DFT results

We ran PBEsol on CoNi5 (P4/mmm) and found that its energy of formation is 0.00 eV per atom.
When AuIr2Zn3 (Cmmm) is calculated with LDA, the energy of formation is -0.25 eV per atom.
We ran PET-OMat-S+D3(BJ) (machine-learned potential) on Cd2HgMgS4 (Amm2) and found that its energy of formation is -0.76 eV per atom.
We ran PBEsol on AuNa (Cmcm) and found that its energy of formation is -0.19 eV per atom.